First-principles data

We ran HSE06 on monoclinic KTl3Br6 [P21/c, #14] and found that its calculated lowest direct bandgap is 2.28 eV, its calculated Eg (with SOC) is 2.21 eV and its calculated minimum direct band gap with spin-orbit coupling is 2.27 eV. We ran r2SCAN on orthorhombic RbCa2IO6 [Pnnm, #58] and found that its me* is 0.68 mₑ. When olivine LiMgAsO4 is calculated with r2SCAN, the bulk elastic modulus is 88 GPa. We ran r²SCAN+rVV10 shifted to the HSE06 gap on orthorhombic Na3Ca2EuBiSb2 [Amm2, #38] and found that its refractive index na at 589 nm is 3.23, its real part of the refractive index for E ∥ b at 589 nm is 3.13 and its RI at 589 nm (along c) is 3.13. We ran r2SCAN on tetragonal Hf2PdAl8 [P4/mmm, #123] and found that its unscreened plasma energy of the conduction electrons is 4.64 eV, its lowest unscreened intraband plasma energy over electric-field directions is 3.22 eV, its ħω of the lowest plasmon is 16.54 eV, its plasmonic quality factor −ε1/ε2 at 633 nm is 0.03, its solar absorptivity of the opaque material is 38 % and its luminous transmittance of a 10 nm thick film is 24 %. When orthorhombic Ba2ZrSeS3 [Immm, #71] is calculated with r²SCAN+rVV10, the minimum zirconium–sulfur bond distance d_min is 2.48 Å, the minimum zirconium–selenium bond distance d_min is 2.58 Å and the minimum barium–sulfur bond distance d_min is 3.05 Å. We ran r2SCAN on TiNbCu4 [Immm] and found that its hyperbolic spectral bandwidth Δ(ħω) is 0.00 eV and its average interband ε₂ between 800 and 2500 nm is 28. We ran r²SCAN+rVV10 on monoclinic K3LiPu2Se6 [C2/m, #12] and found that its electron effective mass for density of states calculations is 8.6 mₑ, its 300 K effective density of conduction-band states NC is 6.3e+20 cm⁻³, its ΔE to next CB (same spin) is 0.01 eV, its absolute energy difference between the majority- and minority-spin conduction band edges is 1.63 eV, its mh* is 8.6 mₑ and its density of states effective mass of holes is 7.8 mₑ. When monoclinic RbNa2Fe3(P2O7)2Cl [C2/c, #15] is calculated with r²SCAN+U, the largest sphere-integrated spin magnetic moment is 3.46 Bohr magnetons and the energy of the most stable non-altermagnetic spin configuration with respect to the most stable altermagnetic one is -6.4 meV per magnetic atom. When tetragonal Pd2AuZn9 [P4/mmm, #123] is calculated with r2SCAN, the N_4d(EF) of Pd in states/(eV·Pd atom) is 0.17, the N_5d(EF) of Au in states/(eV·Au atom) is 0.050 and the N_3d(EF) of Zn in states/(eV·Zn atom) is 0.006. When tetragonal BaLa3 [P4/mmm, #123] is calculated with r2SCAN, the smallest lanthanum–lanthanum separation d_min is 3.70 Å and the smallest barium–barium separation d_min is 3.83 Å. When the 193Ir Mössbauer spectrum of La4RuIr2 [C2/m] is calculated with r2SCAN, the isomeric shift of iridium referred to Ir metal is 2.10 mm/s.